Calculated properties

BEEF-vdW predicts that In substituting for Sn in HgSnAs2 [I-42d] (1 in 8) (remark: doubtful: it includes the strain energy of another functional's geometry) has an energy of substitution of 0.1 eV.
PBEsol gives intermetallic Sr$_{5}$Mg$_{4}$Zn [P4/mmm, no. 123] a lattice constant a of 4.061 angstrom, a cell parameter along the c axis of 20.48 angstrom, a density ρ of 2.955 g/cm^3, a mean nearest-neighbour distance of 3.508 angstrom and a shortest interatomic distance d$_{min}$ of 3.398 angstrom.
r2SCAN+rVV10 predicts that a neutral interstitial F atom in cesium manganese selenide Cs$_{2}$MnSe$_{2}$ [Ibam, no. 72] (30-atom supercell) (remark: not the ground state) has a cell spin magnetic moment of 29 μB and a largest on-site spin moment of 4.448 μB.
WC gives the copper cadmium indium sulfide CuCd$_{2}$InS$_{4}$ [Fmm2, no. 42] a cell volume per atom of 23 A^3/atom.
r2SCAN+rVV10 predicts that Sn incorporated on the Ti sublattice (site 3 of 3) in C1 Cr2 N4 Ti3 [R3m, no. 160] (1 out of 12) (remark: doubtful: it includes the strain energy of another functional's geometry) has an energy of substitution of 6.4 eV.
HISS predicts that Al1 Ga4 N3 P2 [C2, no. 5] has a calculated minimum vertical band gap of 3.018 eV and a reciprocal of the direction-averaged inverse hole effective mass of 0.489 m₀.
HISS gives S substituting for Cl (site 3 of 3) in a sheet of VNICl3 (16.7% S) (remark: doubtful) a calculated widest DOS gap near the Fermi level E$_{F}$ of 1.572 eV, a cell spin magnetic moment of 0.000 μB and a largest on-site spin moment of 0.570 μB.
PBEsol+SOC gives a neutral Ca vacancy in intermetallic CaAu$_{7}$ [Fm-3m, no. 225] (Au-rich limit, 32-atom supercell) (remark: doubtful: it includes the strain energy of another functional's geometry) a formation enthalpy of 1.0 eV.
HSE06 gives Nb incorporated on the Ta sublattice (site 1 of 2) in intermetallic Ta$_{3}$Mo$_{13}$ [Amm2, no. 38] (1 out of 6) an electronic DOS in a window of about ±0.4 eV centered on the Fermi energy of 0.400 states/eV per atom.
r2SCAN gives Mn incorporated on the Ti sublattice (site 1 of 4) in intermetallic Ti$_{5}$Mo$_{3}$ [Pmm2, no. 25] (1 out of 20) an energy of substitution of 0.5 eV.
r2SCAN predicts that the intermetallic Ni$_{3}$AuZn$_{2}$ (110) surface [P4/mmm, no. 123] (slab thickness = 5.9 Å) has an electronic DOS in a window of about ±0.2 eV centered on the Fermi energy of 0.588 states/eV per atom.
PBEsol gives the intermetallic Ta$_{5}$Rh$_{4}$Pd (101) surface [P4/mmm, no. 123] (slab thickness = 11.2 Å) an electronic DOS in a window of about ±0.2 eV centered on the Fermi energy of 0.838 states/eV per atom.